| compound | space group | case | functional | remark | result |
|---|---|---|---|---|---|
| β-Ga2O3 | C2/m | Pd(i) | G₀W₀@r2SCAN + r2SCAN relaxation energies | a lower state may be missing; less sure for a partly filled d or f shell; an unsure finite-size correction; the host's gap may be too narrow; not converged with the cell's size; not checked against measurements | (4+/2+) thermodynamic transition level above the valence band edge 1.21 eV |
| gas-phase reaction CH3NHCN → CH3 + NHCN | - | - | rev-vdW-DF2//PBE0-D3(BJ) | - | ΔHr(T = 298 K) 304.4 kJ mol⁻¹ |
| splitting of CH3NC(CH2)NCH3* into CH3NCNCH3* and CH2* on the CoSi2(111) surface with silicon as the outermost layer | - | - | rev-vdW-DF2 | this method missed its lab check; no saddle, as the path falls straight to the products | top of the proposed energy profile, referenced to the adsorbed reactant 1.21 eV |
| baddeleyite-type HfO2 | - | P(O), O site with Hf coordination number 3 and average bond distance 2.08 Å, supercell moment 1 μB for charge 0, 0 μB for charge -1 | HISS | one charge is never the lowest (negative U); this method missed its lab check | (0/-) thermodynamic transition level above the valence band edge 3.88 eV; (0/-) thermodynamic transition level below the conduction band edge 2.69 eV |
| Sn at the Σ3(110) twist GB in bcc Mo | - | replacing Mo, 4.75 solute atoms per nm² | LAK + Landauer transport | the same calculation in r2SCAN missed its lab check on pure metals' clean boundaries; may not be converged | excess specific resistance relative to the clean boundary 0.73 fΩ m²; area-specific resistance 1.52 fΩ m²; electron reflection coefficient R (mean) 62.8 %; G/A (Landauer) 0.4129 ×10¹⁵ S/m² |
| InN | - | F(N), defect charge of +2 | HSE06 | - | smallest eigenvalue of the on-site force-constant matrix of F 2.2 eV/Å²; middle eigenvalue of the on-site force-constant matrix of F 2.6 eV/Å²; maximum principal value of the onsite force-constant tensor Φii of the fluorine atom 2.6 eV/Å² |
| a single Mo adatom at an A step (with a square microfacet) of Ru(0001) | - | - | PBEsol | - | first-neighbour Ru distance at the step foot 2.41 Å; Bader net atomic charge at the bottom of the step 0.54 e; Hirshfeld local magnetic moment magnitude at the bottom of the step 0.00 μB |
| gaseous ZnEt2(NH3) | - | name: amminediethylzinc | binary-encounter-Bethe (BEB) theory on Hartree-Fock orbitals with an ωB97M-V threshold | not checked against measurements | total cross section for ionization by electron impact at 70 eV 17.7 Å²; total cross section for ionization by electron impact at 100 eV 17.3 Å²; total cross section for ionization by electron impact at 200 eV 14.0 Å²; total cross section for ionization by electron impact at 500 eV 8.51 Å²; total cross section for ionization by electron impact at 1000 eV 5.27 Å² |
| bixbyite In2O3 | - | O(i)-Zr(In) complex, charge +1, on the In site with 6 O at 2.13 to 2.23 Å, atom: O with 1 O at 1.48 Å, 1 Zr at 2.09 Å and 1 In at 2.13 Å, part of the defect | HSE06 ΔSCF on r2SCAN geometries | such values missed their lab check | O 1s core-level shift relative to the perfect crystal 2.79 eV |
| H-passivated Si(110) | - | reaction SiCl2(g) + H* → SiHCl2* (insertion in a surface bond) at a surface Si atom, surface supercell of 1.25 nm² | r2SCAN+rVV10 | not checked against measurements | Ea from the adsorbed state 0.57 eV; relative energy of the transition state (zero = separated reactants) 0.05 eV; barrier for the reverse reaction 1.97 eV; overall energy barrier (largest rise from any state to a later one) 0.57 eV |
| amorphous SiO2 with free OH (rearranged, 2.8 HF adsorbed per nm²) | - | cell area 1.45 nm² | r2SCAN+rVV10 | a rebuilt layer, which a real surface needn't reach; one patch of a glass that a learned potential made | avg. Bader partial charge, added H on 1 O 0.64 e; mean length of the H-O bonds formed by added H with O coordination number 1 0.965 Å |
| pre-reaction complex of the gas-phase reaction HfI4 + SiF(OSiH3)3 → HfFI3 + SiI(OSiH3)3 | - | singlet; second reactant: a molecular model of a fluoride; surface modeled: silica | ωB97X-D3(BJ) | - | Si–I distance (bond formed in the reaction) 3.72 Å; silicon-iodine bond order from Mayer analysis for the bond that the reaction forms 0.00 |